{"compound": "SiO₂(101) (α-cristobalite, OSiMe3: 2.4 nm⁻², OH: 2.4 nm⁻²)", "system": "C atom (in a molecule with no bond to the surface; bonded to 3 H and O; one of 3 alike) of intact adsorbed Si(nPr)(OMe)3, adsorbed at a surface density of 0.61 × 10¹⁴ per cm²", "method": "PBEsol ΔSCF on r²SCAN+rVV10 geometries", "remark": "not checked against measurements; one of several forms of this termination", "core-level C 1s binding-energy shift (relative to C bonded to 3 H and O in gaseous Si(nPr)(OMe)3, a mean over 3 such atoms) [eV]": -1.00}
{"compound": "scission of the Si-N bond of SiF₃-N(SiH₃)₂ (a Si3N4 model cluster) by NH₂O⁻ in aqueous solution", "system": "plus 3 explicit H2O, etchant conc. 1 M, proceeding associatively", "method": "PBE0-D3(BJ)/SMD//B3LYP-D4", "remark": "this method missed its lab check; the change with temperature is unreliable; ωB97M-V's Si-N barriers are far below those from measured etch rates", "log10 of the pseudo-first-order Eyring rate constant per bond in s⁻¹ at 80 °C and 1 mol/L etchant": 5.4}
{"compound": "boron nitride", "space_group": "P6₃mc, #186", "system": "WZ, (0001)[11̄00] shear loading, other σij = 0", "method": "r2SCAN", "remark": "past the first instability in r2SCAN", "E_strain at shear strain γ = 28% [meV per atom]": 442.5, "E_strain at shear strain γ = 31.5% [meV per atom]": 536.0, "E_strain at shear strain γ = 32.4% [meV per atom]": 559.1}
{"compound": "amorphous oxide with a metal composition of In:Ga:Zn = 5:1:6", "system": "Zn atom (bonded to 5 O; to 4 O without the defect; 3.49 Å from the defect) at an O vacancy holding one H (charge -1; as H on metal; the missing O was bonded to 1 In, 1 Ga and 2 Zn; nearest metals Ga at 1.5 Å, Zn at 1.9 Å, In at 2.0 Å, Zn at 2.7 Å and Zn at 2.8 Å)", "method": "LAK on r²SCAN geometries", "remark": "such values missed their lab check; a learned potential made the glass; it may ionize in a larger cell; metals trap two of the electrons, and in HSE06 such forms are almost never as stable as charge +1", "C_Q(⁶⁷Zn) [MHz]": 15.8}
{"compound": "the reaction 5 Ti(CH3)Cl3(g) + 21/2 SiH3CH3(g) → Ti5Si3(s) + 15/2 SiH2Cl2(g) + 1/2 H2(g) + 31/2 CH4(g)", "method": "ωB97M(2) with measured sublimation enthalpies and rev-vdW-DF2's formation energy of the solid", "remark": "the same calculation in ωB97M-V missed its lab check", "reaction enthalpy at 298 K [eV]": -8.58}
{"compound": "shorted parallel-plate capacitor made of (0001)-oriented WZ Al₀.₈₆B₀.₁₄N and (111)-oriented, vanadium-terminated VN electrodes", "system": "8 cation planes across the film, ordered cation sublattice with zigzag chains of the minority species, film's in-plane lattice imposed on NaCl-type VN, no domain walls", "method": "r²SCAN+rVV10", "remark": "not checked against measurements; an interface reacted; sensitive to spin", "electric displacement D at the film center [μC cm⁻²]": 140.2}
{"compound": "amorphous-Al₂O₃/β-Ga₂O₃(2̄01) stack", "system": "O atom (bonded to 1 H at 0.96 Å and 3 Ga at 1.95 to 2.22 Å; bonded to the added H; 3.2 Å into the β-Ga2O3 from the interface) at interstitial H (charge +1; 4.0 Å into the β-Ga2O3 from the interface) in a stack", "method": "HSE06", "remark": "one small model of the interface; the glass has partly ordered", "ground-state intrinsic atomic orbital charge q_IAO of O [e]": -0.66}
{"compound": "4H-carborundum", "space_group": "P6₃mc, #186", "system": "Sc(Si)–Mg(Si), 4H polytype, charge +1, spin 2, on the hexagonal site of Si and the quasi-cubic site of Si, about Cs symmetry, nucleus: C with 4 Si at 1.87 to 1.90 Å, 2.8 Å from the atom with the most spin, mean of 2 alike", "method": "r²SCAN on HSE06 geometries", "remark": "the ground state is unsure", "net spin within the atom's Voronoi cell [electrons]": 0.069}
{"compound": "amorphous oxide with a metal composition of In:Ga:Zn = 2:1:3", "system": "O atom (bonded to 1 In and 3 Zn; 2.72 Å from the defect) at interstitial H (charge -1; as a hydroxyl; nearest metals Zn at 2.3 Å, Zn at 2.4 Å, Ga at 2.7 Å, Zn at 2.9 Å and Ga at 3.0 Å)", "method": "HSE06 on r²SCAN geometries", "remark": "such values missed their lab check; a learned potential made the glass; it may ionize in a larger cell; metals trap two of the electrons, and in HSE06 such forms are almost never as stable as charge +1", "¹⁷O quadrupolar coupling constant C_Q [MHz]": 5.11}
{"compound": "CH(ads) on Rh(100)", "system": "surface cell area 1.16 nm²", "method": "rev-vdW-DF2", "E_f per adsorbate at 0.9 nm⁻² (average, referenced to CH₄(g) and H₂(g)) [eV]": 0.31, "E_f per adsorbate at 3.4 nm⁻² (average, referenced to CH₄(g) and H₂(g)) [eV]": 0.30, "E_f per adsorbate at 5.2 nm⁻² (average, referenced to CH₄(g) and H₂(g)) [eV]": 0.33, "E_f per adsorbate at 6.9 nm⁻² (average, referenced to CH₄(g) and H₂(g)) [eV]": 0.36, "E_f per adsorbate at 7.7 nm⁻² (average, referenced to CH₄(g) and H₂(g)) [eV]": 0.47, "E_f per adsorbate at 8.6 nm⁻² (average, referenced to CH₄(g) and H₂(g)) [eV]": 0.56}
{"compound": "CH₃CH(CH₃)CH₃* on Al-terminated NiAl(100)", "method": "detailed balance with unit sticking on optB88-vdW//rev-vdW-DF2", "remark": "the same calculation in rev-vdW-DF2 missed its lab check on binding energies", "log10 k_des (s⁻¹) at 200 °C": 10.7, "log10 k_des (s⁻¹) at 300 °C": 11.4, "log10 k_des (s⁻¹) at 400 °C": 11.8}
{"compound": "protonolysis reaction ZrF₄ + (CH₃)₃CNH₂ → Zr((CH₃)₃CNH)F₃ + HF in the gas phase", "method": "collision-limit rate theory on ωB97M-V//ωB97X-D3(BJ)", "remark": "this method missed its lab check on rates; no saddle was found, and the real rate may be far lower", "upper-bound log₁₀[k∞(100 °C)/(cm³ molec⁻¹ s⁻¹)]": -23.8, "upper-bound log₁₀[k∞(200 °C)/(cm³ molec⁻¹ s⁻¹)]": -21.0, "upper-bound log₁₀[k∞(300 °C)/(cm³ molec⁻¹ s⁻¹)]": -19.1, "upper-bound log₁₀[k∞(400 °C)/(cm³ molec⁻¹ s⁻¹)]": -17.8}